crystal & symmetry & case & method & remark & result & measured \\
\hline
TiSSe & R3m, rhombohedral & freestanding sheet, thickness of 2 layers & PBE+D3(BJ) & - & nearest-neighbor distance averaged over all atoms 2.472 Å; distance between the outermost atomic planes 9.237 Å; average layer spacing d$_{avg}$ 6.108 Å & - \\
wurtzite AlP & - & (10$\bar{1}$0) facet, film thickness 10.1 Å & DFT (PBE) & - & calculated smallest valence-to-conduction band gap at the same k-point 1.954 eV & bulk AlP (zincblende, F-43m): smallest direct gap 3.62 eV (300 K, excitonic gap, photoluminescence) \\
SnPtS2Se2 & P2/m & - & DFT (LDA) & - & lowest optical-branch frequency at the BZ center (negative for an imaginary mode) 95.83 cm-1 & - \\
quartz-type GeO$_2$ & - & (0001) facet, film thickness 15.2 Å & DFT (PBEsol) & - & valence band maximum below the vacuum level 8.35 eV & - \\
ScAlN2 & C2/m & - & PET-OMat-S (machine-learned potential) & - & cell volume per atom 10.1 Å³/atom & - \\
MgGeSi$_2$O$_6$ & R3, rhombohedral & freestanding sheet, 1-layer & rev-vdW-DF2 & - & energy of cleavage 0.28 J m-2 & - \\
tetragonal AgInSe$_2$ & - & (110) facet, film thickness 6.4 Å & DFT (PBEsol) & - & surface formation energy 0.33 J m-2 & - \\
SnGeSe$_2$ & Pmc2$_1$, orthorhombic & freestanding sheet, thickness of 3 layers & DFT (LDA) & doubtful & electron affinity χ 4.69 eV & - \\
CsRbPtI$_6$ & F$\bar{4}$3m, cubic & - & DFT (PBEsol) & - & conduction-band effective mass 0.31 mₑ & - \\
Ga$_2$TeSe & P3m1, trigonal & - & DFT (r2SCAN) & - & harmonic average of the effective mass of holes over crystal directions 0.210 mₑ & - \\
LiPt6Pd & P4/mmm & neutral Pt vacancy (next to 4 Pd and 8 Pt), 32-atom cell, from the pure elements & RPBE & doubtful: it includes the strain energy of another functional's geometry & formation energy 1.25 eV & - \\
Na$_3$Ag$_2$Cl$_5$ & R$\bar{3}$m, rhombohedral & - & PET-MAD-S 1.6 (machine-learned potential) & - & ΔH$_f$ -1.52 eV/atom & - \\